DFT results

- Hf(HPO3)2 (P-3, trigonal): r2SCAN+rVV10 energy spacing of the two uppermost valence bands 0.14 eV
- o-MgB12C2: r2SCAN energy spacing of the two uppermost valence bands 0.18 eV
- alpha-silver metavanadate: r2SCAN energy spacing of the two uppermost valence bands 0.20 eV
- Na3Sc2(BO3)3 (R-3c, rhombohedral): r2SCAN energy spacing of the two uppermost valence bands 0.16 eV
- C24H14N2 (P21, monoclinic): r2SCAN+rVV10 energy spacing of the two uppermost valence bands 0.00 eV
- RbNa2GaO3 (Cmcm, orthorhombic): r2SCAN energy spacing of the two uppermost valence bands 0.00 eV
- Sc2UO6 (P42/mnm, tetragonal): r2SCAN energy spacing of the two uppermost valence bands 0.12 eV
- NiGeSe3 (C2/m, monoclinic): r2SCAN+rVV10 energy spacing of the two uppermost valence bands 0.23 eV
- C8H8CuF6N4Sb (P-1, triclinic): r2SCAN+rVV10 energy spacing of the two uppermost valence bands 0.12 eV
- pentasodium aluminate (Pmmn, orthorhombic): r2SCAN energy spacing of the two uppermost valence bands 0.00 eV
- CdP2 (I4122): r2SCAN energy spacing of the two uppermost valence bands 0.68 eV
- Sr3AlAs3 (Cmce, orthorhombic): r2SCAN+rVV10 energy spacing of the two uppermost valence bands 0.00 eV
- CsCuCl2 (R-3m, rhombohedral): r2SCAN+rVV10 energy spacing of the two uppermost valence bands 0.00 eV
- C12H11N3O3 (P-1): r2SCAN+rVV10 energy spacing of the two uppermost valence bands 0.01 eV
- ammonium chloride (P63mc, hexagonal): r2SCAN+rVV10 energy spacing of the two uppermost valence bands 0.00 eV
- Ag2TeSe2S (Cmc21, orthorhombic): r2SCAN+rVV10 energy spacing of the two uppermost valence bands 0.00 eV